Simulation summary

K3Cu3P2 (space group Cmcm), gap: own, wavelength: 589, thickness: 500 / r2SCAN with spin-orbit coupling, by independent particles and with the shift to r2SCAN+rVV10's gap / spread in the absorption edge across light polarizations with SOC 0.56 eV / upper limit of solar power conversion efficiency (PCE) for a 500 nm film with SOC included 21.9 % / IPA optical dielectric constant including spin-orbit interaction 7.60